Cu7Se4 in #215 by r2SCAN => shear elastic modulus 15 GPa, Young's modulus E 43 GPa